DFT results

type-B CoSi<sub>2</sub> on silicon doped at 3 × 10²⁰ cm⁻³ with phosphorus occupying 1/3 of the sites in plane 2; r2SCAN; n-type barrier height φ<sub>Bn</sub>: 0.236 eV; depth of the Fermi level in the slab's own bands: 0.00 eV; log10 specific contact resistivity, p-type: -8.49 Ω cm²
Ir contact on GaP(110) with 3 monolayers of Si in between; LDA; n-type barrier height φ<sub>Bn</sub>: 1.56 eV; decimal logarithm of the density of states at the middle of the band gap: 13.25 per eV and cm²; work of separation: 3.09 J m-2
rhodium on a film of 1 MgSe atomic layers on (110)-oriented GaAs; PBE; n-type barrier height φ<sub>Bn</sub>: 1.25 eV; decimal logarithm of the density of states at the middle of the band gap: 13.87 per eV and cm²; work of separation: 0.995 J m-2
La/2-plane AlP/GaP(110) with H at the La/AlP interface; LDA; n-type barrier height φ<sub>Bn</sub>: 1.28 eV; decimal logarithm of the density of states at the middle of the band gap: 13.58 per eV and cm²; work of separation: 2.27 J m-2
Zn/2-plane AlP/GaP(110) with P at the Zn/AlP interface; r2SCAN; n-type barrier height φ<sub>Bn</sub>: 1.19 eV
Ti on 2-plane MgS on GaP(110); PBE; n-type barrier height φ<sub>Bn</sub>: 1.66 eV; decimal logarithm of the density of states at the middle of the band gap: 13.01 per eV and cm²; work of separation: 1.26 J m-2; pinning parameter S: 0.28
Sc3Si5 on Si, 1/3 B in plane 1, doped to 3 × 10²⁰ cm⁻³; PBE; n-type barrier height φ<sub>Bn</sub>: 0.155 eV; work of separation: 2.16 J m-2; depth of the Fermi level in the slab's own bands: 0.00 eV; log10 specific contact resistivity, p-type: -8.66 Ω cm²
Au on 3-plane AlAs on GaAs(110); PBE; n-type barrier height φ<sub>Bn</sub>: 1.17 eV; decimal logarithm of the density of states at the middle of the band gap: 13.18 per eV and cm²; work of separation: 1.52 J m-2
lanthanum on a film of 3 MgS atomic layers on (110)-oriented GaAs; LDA; n-type barrier height φ<sub>Bn</sub>: 0.625 eV; work of separation: 1.44 J m-2
platinum on a film of 2 ZnS atomic layers on (110)-oriented GaP; LDA; n-type barrier height φ<sub>Bn</sub>: 1.61 eV; decimal logarithm of the density of states at the middle of the band gap: 13.38 per eV and cm²; work of separation: 1.40 J m-2; pinning parameter S: 0.27
B-type NiSi<sub>2</sub>/Si (doping 2.5 × 10²⁰ cm⁻³); r2SCAN; n-type barrier height φ<sub>Bn</sub>: 0.683 eV; depth of the Fermi level in the slab's own bands: 0.00 eV; log₁₀ ρ<sub>c</sub> (n-type): -8.31 Ω cm²; log10 specific contact resistivity, p-type: -9.02 Ω cm²
Zr3Si5 on Si, doped to 3 × 10²⁰ cm⁻³; PBE; n-type barrier height φ<sub>Bn</sub>: -0.0982 eV; work of separation: 2.32 J m-2; depth of the Fermi level in the slab's own bands: 0.098 eV; log10 specific contact resistivity, p-type: -8.22 Ω cm²